Relaxed structures from a DFT study of these cases:
- a layer of atomic F on the Pd(111) surface; 10.1 F atoms/nm²
- subsurface interstitial F under the Pd(111) surface
- inward diffusion of F at the Pd(111) surface
- outward diffusion of F at the Pd(111) surface
- the transition state for diffusion of F into the Pd(111) surface

They can include metastable forms, forms that only their symmetry keeps from distorting, and reference structures, such as a clean host or a free molecule. Many lattices were held, and may come from another functional. Learned potentials proposed many of the starting structures, and made any amorphous part.

A slab (6 F and 54 Pd atoms), relaxed in rev-vdW-DF2 with the first 18 atoms held:
60
Lattice="8.2915 0 0 -4.1457 7.1806 0 0 0 24.8" pbc="T T F"
Pd 0 1.596 5.5
Pd 2.764 1.596 5.5
Pd 5.528 1.596 5.5
Pd -1.382 3.989 5.5
Pd 1.382 3.989 5.5
Pd 4.146 3.989 5.5
Pd -2.764 6.383 5.5
Pd 0 6.383 5.5
Pd 2.764 6.383 5.5
Pd 1.382 0.798 7.757
Pd 4.146 0.798 7.757
Pd 6.91 0.798 7.757
Pd 0 3.191 7.757
Pd 2.764 3.191 7.757
Pd 5.528 3.191 7.757
Pd -1.382 5.585 7.757
Pd 1.382 5.585 7.757
Pd 4.146 5.585 7.757
Pd -0.001 0.001 10.007
Pd 5.522 0.001 9.989
Pd -1.381 2.395 10.005
Pd 1.376 2.393 10.01
Pd 4.141 2.394 9.991
Pd -2.766 4.79 10.012
Pd -0.005 4.786 10.012
Pd 2.762 4.789 10.001
Pd -1.39 7.179 10.001
Pd 2.745 1.583 12.249
Pd 5.527 1.601 12.225
Pd 4.137 3.987 12.249
Pd -0.023 6.382 12.25
Pd 2.757 6.384 12.238
Pd 0.009 1.603 12.283
Pd -1.375 4.003 12.284
Pd 1.38 3.991 12.268
Pd -2.76 6.388 12.28
F 4.308 5.685 14.321
Pd 1.353 5.623 14.441
Pd 4.169 0.808 14.45
Pd 6.948 0.807 14.466
Pd 2.765 3.127 14.462
Pd 5.575 3.209 14.465
Pd 1.373 0.798 14.622
Pd 0.045 3.199 14.582
Pd -1.372 5.594 14.62
Pd 3.33 5.092 16.08
Pd 4.282 2.428 16.627
Pd 1.551 7.161 16.674
Pd -1.183 2.42 16.754
Pd 0.216 4.811 16.755
Pd -1.207 7.165 16.775
Pd 0.248 0.143 16.927
Pd 1.605 2.555 16.943
Pd -2.486 4.787 16.866
F 5.912 1.517 18.243
F 2.707 1.291 18.408
F 4.642 4.006 18.538
Pd 2.715 4.56 18.512
F 3.663 6.576 18.719
F 0.809 5.091 18.77

A slab (6 F and 54 Pd atoms), relaxed in rev-vdW-DF2 with the first 18 atoms held:
60
Lattice="8.2915 0 0 -4.1457 7.1806 0 0 0 24.8" pbc="T T F"
Pd 0 1.596 5.5
Pd 2.764 1.596 5.5
Pd 5.528 1.596 5.5
Pd -1.382 3.989 5.5
Pd 1.382 3.989 5.5
Pd 4.146 3.989 5.5
Pd -2.764 6.383 5.5
Pd 0 6.383 5.5
Pd 2.764 6.383 5.5
Pd 1.382 0.798 7.757
Pd 4.146 0.798 7.757
Pd 6.91 0.798 7.757
Pd 0 3.191 7.757
Pd 2.764 3.191 7.757
Pd 5.528 3.191 7.757
Pd -1.382 5.585 7.757
Pd 1.382 5.585 7.757
Pd 4.146 5.585 7.757
Pd 2.762 0.001 10.011
Pd 5.521 0.001 9.997
Pd 8.287 0.005 9.996
Pd -1.381 2.398 10.004
Pd 1.377 2.397 10.011
Pd 4.144 2.396 9.988
Pd -2.761 4.788 9.998
Pd -0.002 4.786 10.026
Pd 2.756 4.79 9.999
Pd 2.756 1.597 12.247
Pd 5.519 1.599 12.231
Pd 4.136 3.984 12.218
Pd -2.752 6.39 12.242
Pd 2.741 6.382 12.231
Pd -0.003 1.613 12.273
Pd -1.371 4.003 12.293
Pd 1.368 3.993 12.303
Pd -0.012 6.384 12.283
Pd 4.184 5.612 14.38
Pd 1.375 0.815 14.524
Pd 4.146 0.798 14.495
Pd 6.894 0.785 14.465
Pd 2.76 3.175 14.485
Pd 5.535 3.189 14.457
Pd 0.005 3.191 14.649
Pd -1.367 5.588 14.618
Pd 1.359 5.579 14.563
F 3.31 4.824 16.348
Pd 0.068 0.028 16.71
Pd 4.16 2.309 16.668
Pd 1.372 7.06 16.737
Pd 6.938 2.333 16.764
Pd -2.686 4.745 16.77
Pd -1.385 7.145 16.789
Pd 1.378 2.413 16.864
Pd -0.125 4.763 16.977
Pd 2.196 4.632 17.988
F 5.847 1.362 18.282
F 4.426 3.784 18.299
F 2.319 1.28 18.408
F 3.402 6.417 18.457
F 0.534 4.578 19.1

A slab (6 F and 54 Pd atoms), relaxed in rev-vdW-DF2 with the first 18 atoms held:
60
Lattice="8.2915 0 0 -4.1457 7.1806 0 0 0 24.8" pbc="T T F"
Pd 0 1.596 5.5
Pd 2.764 1.596 5.5
Pd 5.528 1.596 5.5
Pd -1.382 3.989 5.5
Pd 1.382 3.989 5.5
Pd 4.146 3.989 5.5
Pd -2.764 6.383 5.5
Pd 0 6.383 5.5
Pd 2.764 6.383 5.5
Pd 1.382 0.798 7.757
Pd 4.146 0.798 7.757
Pd 6.91 0.798 7.757
Pd 0 3.191 7.757
Pd 2.764 3.191 7.757
Pd 5.528 3.191 7.757
Pd -1.382 5.585 7.757
Pd 1.382 5.585 7.757
Pd 4.146 5.585 7.757
Pd -0.002 0.003 10
Pd 5.521 0 9.994
Pd -1.381 2.395 10.002
Pd 1.377 2.394 10.013
Pd 4.141 2.392 9.991
Pd -2.763 4.789 10.002
Pd -0.002 4.785 10.017
Pd 2.757 4.788 9.996
Pd -1.389 7.178 10.019
Pd 5.521 1.597 12.228
Pd 4.136 3.983 12.223
Pd 2.75 6.382 12.229
Pd 0.003 1.608 12.273
Pd 2.752 1.59 12.258
Pd -1.369 3.999 12.279
Pd 1.374 3.99 12.287
Pd -2.766 6.382 12.272
Pd -0.012 6.383 12.272
Pd 5.543 3.197 14.449
Pd 4.172 5.602 14.427
Pd 4.151 0.801 14.483
Pd 6.91 0.799 14.46
Pd 2.76 3.177 14.489
Pd 1.369 5.6 14.511
Pd 1.376 0.821 14.557
Pd 0.019 3.194 14.617
Pd -1.371 5.596 14.581
F 3.057 4.933 16.256
Pd 4.15 2.357 16.629
Pd -1.316 2.397 16.74
Pd -2.704 4.78 16.747
Pd 1.401 7.123 16.706
Pd 0.053 0.02 16.755
Pd 0.008 4.795 16.816
Pd -1.365 7.149 16.78
Pd 1.415 2.443 16.918
F 5.807 1.548 18.251
F 4.284 3.88 18.341
F 2.38 1.253 18.437
Pd 2.381 4.452 18.526
F 3.236 6.45 18.498
F 0.495 4.972 18.867
